Calculated properties

Formula, Symmetry, System, Theory, Remark, Result
OH-terminated α-cristobalite SiO2(101) bearing 4.9 single Si–OH groups per square nanometer, -, "S atom (in C6H17HfN2S; bonded to H and Hf; accepting an H bond from O) of the adsorbed product of the step O-Hf(NEtMe)3* + H2S → O-Hf(NEtMe)2(SH)* + HNEtMe (earlier: Hf(NEtMe)4 binds at O-H and loses NEtMe as HNEtMe), adsorbed at an areal density of 0.61/nm²", r2SCAN+rVV10, the product may have lower forms, bond length S-H 1.35 Å; bond length S-Hf 2.51 Å; hydrogen-bond length from H to its acceptor (accepted from O) 2.15 Å; height above the adsorbate-free surface's top heavy atom 1.9 Å
β-gallia, "C2/m, #12", "substitutional Mn on the Ga site (Mn_Ga), Ga_oct site, q = +1, 3 unpaired electrons", HSE, -, on-site force constant of Mn (softest direction) 25.2 eV/Å²; on-site force constant of Mn (intermediate direction) 28.8 eV/Å²; on-site force constant of Mn (stiffest direction) 30.6 eV/Å²
"one Ta atom on free-standing pristine monolayer h-BN, at 2% biaxial tension", -, at the transition state for crossing the sheet, r2SCAN+rVV10, -, distance from the sheet's mid-plane 0.81 Å; Bader charge of Ta 1.54 e; Hirshfeld moment of Ta 0.90 μB; net spin moment 1 μB; shortest Ta-N distance 1.96 Å; shortest Ta-B distance 2.04 Å
interstitial O in amorphous In-Ga-Zn oxide (In:Ga:Zn = 4:2:3), -, -, HSE06 (relaxed in HSE06), a learned potential made the glass; not checked against measurements; it may sooner change its charge at some sites; a lower hop is often missed; the sites that gave a value needn't be typical, "standard deviation over sites of the lowest single-hop barrier (charge -2, the spare oxide ion moves on) 0.32 eV"
gaseous GaH2(NiPr2), -, name: (diisopropylamido)dihydridogallium, binary-encounter-Bethe (BEB) theory on G0W0 levels//ωB97X-D3(BJ), not checked against measurements, "electron-impact ionization rate coefficient (Maxwellian electrons, kT = 2 eV) 6.2e-16 m³/s; electron-impact ionization rate coefficient (Maxwellian electrons, kT = 3 eV) 4.8e-15 m³/s; electron-impact ionization rate coefficient (Maxwellian electrons, kT = 5 eV) 3.1e-14 m³/s; electron-impact ionization rate coefficient (Maxwellian electrons, kT = 10 eV) 1.6e-13 m³/s"
amorphous In-Ga-Zn oxide (In:Ga:Zn = 1:3:6), -, "O atom (neighbours Zn at 2.03 Å (which has 4 O), Zn at 2.03 Å (4 O), In at 2.14 Å (5 O), In at 2.19 Å (4 O); 3.0 Å from the defect) at an O vacancy holding one H (charge 0; as H on metal; the missing O was bonded to 3 In and 1 Zn; nearest metals Zn at 2.3 Å, In at 2.3 Å, In at 2.3 Å, In at 2.6 Å and In at 3.0 Å)", HSE06 on r2SCAN geometries, a learned potential made the glass; it may ionize in a larger cell; this form is never the stable one in HSE06, net s spin on the atom (in its PAW sphere) 0.023 electrons; net p spin on the atom (in its PAW sphere) 0.048 electrons
"hydroxylated monoclinic HfO2(-111), with 2.3 terminal OH and 2.3 bridging OH per nm², after adding 3.1 HF per nm²", -, "one impact of a neutral 25 eV Ar atom, at normal incidence onto a 0 K slab, aimed 0.1 Å from the highest Hf, flight line 0.69 Å from F (height 0.3 Å above the top) and 0.10 Å from Hf (depth 1.6 Å below the top)", r2SCAN molecular dynamics, "the total energy wasn't well conserved; one trajectory, not a mean", greatest recoil energy of any of the slab's O atoms 3.88 eV; greatest recoil energy of any of the slab's Hf atoms 1.55 eV; greatest recoil energy of any of the slab's H atoms 0.70 eV; greatest recoil energy of any of the slab's F atoms 11.64 eV
"gas-phase conversion of the N,N'-dimethylacetamidinate complex Rh(Me-amd)(CO)2 to RhH(Me-amd)(SiHCl2)(CO)2 by oxidative addition of SiH2Cl2", -, "Me-amd: N,N'-dimethylacetamidinate", transition-state theory with Eckart tunneling on PW6B95-D3(BJ)//ωB97X-D3(BJ), the same calculation in ωB97M-V missed its lab check on rates; may be far slower at low pressure, "log10 of the rate constant in cm³ molecule⁻¹ s⁻¹ (100 °C, high-pressure limit) -20.7; log10 of the rate constant in cm³ molecule⁻¹ s⁻¹ (200 °C, high-pressure limit) -19.6; log10 of the rate constant in cm³ molecule⁻¹ s⁻¹ (300 °C, high-pressure limit) -18.9; log10 of the rate constant in cm³ molecule⁻¹ s⁻¹ (400 °C, high-pressure limit) -18.3"
reaction H2* → 2 H* on Ir(111) precovered with 2.5 Me-amd per nm², -, "1.61 nm² cell, Me-amd: N,N'-dimethylacetamidinate", optB88-vdW//rev-vdW-DF2, the same calculation in rev-vdW-DF2 missed its lab check on clean surfaces' barriers; the saddle is mainly another motion than the bond's breaking; the clean surface's cell may differ in width; the clean surface's value is doubtful, "energy of the transition state less that on the clean surface, both relative to the gas 0.12 eV"
SiO2/4H-SiC(11-20) stack, -, "Si atom (bonded to 2 O at 1.74 to 1.96 Å, 2 C at 1.93 to 1.99 Å and 1 Si at 2.38 Å; 1.7 Å from the defect's centre; 0.5 Å into the 4H-SiC from the interface) at a C vacancy (charge 0; 0.8 Å into the 4H-SiC from the interface) in a stack", PBEsol ΔSCF on HSE06 geometries, atoms' shifts narrowly missed their lab check; one small model of the interface; atoms move off their sites; the frozen core made Si's shifts 12% too large in test molecules, core-level Si 2p binding-energy shift (relative to the same atom without the defect) 0.41 eV; initial-state part of the Si 2p shift (relative to the same atom without the defect) 0.59 eV; final-state (screening) part of the Si 2p shift (relative to the same atom without the defect) -0.18 eV
reaction SiHN(C(CH3)(NCH(CH3)2))(CH(CH3)2)* → SiN(C(CH3)(NCH(CH3)2))(CH(CH3)2)* + H* on Ni/Si-terminated NiSi(010) (axes b < a < c), -, -, r2SCAN+rVV10//rev-vdW-DF2, not checked against measurements; the surface itself rearranges, reaction energy (each species adsorbed separately) -0.66 eV
clean GaP(001)-2×4 with heterodimers, -, "reaction Si2H6(g) → SiH3* + SiH3* (dissociative adsorption; SiH3 goes to the Ga atom and SiH3 to the P atom) at the two atoms of one dimer (bare Ga and bare P), 2.36 nm² supercell", r2SCAN+rVV10, charges from the smooth valence density, total Bader charge of the atoms that came from the gas (at the transition state) -0.08 e
gaseous InF(OH), -, name: fluoro(hydroxo)indium, binary-encounter-Bethe (BEB) theory on G0W0 levels//ωB97X-D3(BJ), not checked against measurements, total electron-impact ionization cross section at 10 eV 0.0434 Å²; total electron-impact ionization cross section at 12 eV 0.208 Å²; total electron-impact ionization cross section at 15 eV 0.872 Å²; total electron-impact ionization cross section at 20 eV 2.27 Å²; total electron-impact ionization cross section at 30 eV 4.31 Å²; total electron-impact ionization cross section at 50 eV 6.55 Å²
a-InGaZnO (In:Ga:Zn = 1:2:1), -, "Ga atom (bonded to 5 O; 2.92 Å from the defect) at an O vacancy with one H 2.3 Å away (charge -1; as H on metal; the missing O was bonded to 1 In, 2 Ga and 1 Zn; the metals nearest to the vacant site are Ga at 1.6 Å, In at 1.7 Å, Ga at 2.5 Å, Zn at 2.6 Å and In at 3.7 Å)", r²SCAN, "such values missed their lab check; a learned potential made the glass; metals trap two of the electrons, and in HSE06 such forms are almost never as stable as charge +1", quadrupole coupling C_Q of ⁷¹Ga 11.1 MHz; field-gradient asymmetry η 0.71
β-Si3N4(0001) functionalized with OH at 6.0/nm² and NH at 6.0/nm², -, "band of the Si-O stretch of OH bonded to Si (mixed with the antisymmetric Si-N stretch of NH bonded to two Si; the lower in wavenumber of 2 such; 6 modes per cell), cell area 1.5 nm²", rev-vdW-DF2, such values missed their lab check in r2SCAN+rVV10, harmonic wavenumber (intensity-weighted mean) 853 cm-1
protolytic elimination of CH4 from Nb(CH3)3Cl2 + HCOOH to form Nb(HCOO)(CH3)2Cl2 in the gas phase, -, -, ωB97X-D3(BJ), -, Nb-C distance (reacting bond in the first reactant) 2.13 Å; Nb-C Mayer bond order (reacting bond in the first reactant) 1.13; Hirshfeld charge on the Nb in the first reactant 0.79 e; H-O distance (reacting bond in the second reactant) 0.97 Å; H-O Mayer bond order (reacting bond in the second reactant) 0.95